* SrZnAs2 (P21/m): r²SCAN+rVV10 net moment 0.00 μB per atom
* SrBiO2I (Cmcm): r2SCAN net moment 0.00 μB per atom
* Hg5O2 (P-1): rVV10 net moment 0.00 μB per atom
* Ca6Tl5F2 (I4/mmm): r²SCAN+rVV10 net moment 0.00 μB per atom
* SrPdP (P63/mmc): r²SCAN+rVV10 net moment 0.00 μB per atom
* YPd3Be2 (P6/mmm): r2SCAN net moment 0.00 μB per atom
* Sc2Ru3Si (P63/mmc): r2SCAN (remark: the magnetic order is undecided) net moment 0.30 μB per atom
* TiTaS2 (P-6m2): r2SCAN net moment 0.00 μB per atom
* RbSnBi (P63mc): r²SCAN+rVV10 net moment 0.00 μB per atom
* LuScS2 (P4/mmm): r2SCAN net moment 0.00 μB per atom
* LiBaPt (P-6m2): r2SCAN net moment 0.00 μB per atom
* YPtSb (F-43m): r2SCAN net moment 0.00 μB per atom